r2SCAN predicts that an O atom (bonded to 2 Ga and 1 Zn; 2.99 Å from the defect) at an O vacancy (charge +2; the missing O was bonded to 1 In, 1 Ga and 2 Zn; nearest metals Zn at 2.2 Å, In at 2.5 Å, Ga at 2.7 Å, Zn at 3.0 Å and In at 3.5 Å) in amorphous InGaZnO4 (cooled at 3 K/ps) (remark: not checked against measurements; a learned potential made the glass; includes a lasting rearrangement of the glass; without the cell's charged background, about 0.2 eV higher per unit of positive charge; with the core hole its sign may differ) has an O 1s binding energy shift without final-state effects, relative to the O average in the defect-free film of 0.63 eV and an O 1s BE shift (initial state only, same atom, defective minus pristine) of 0.46 eV.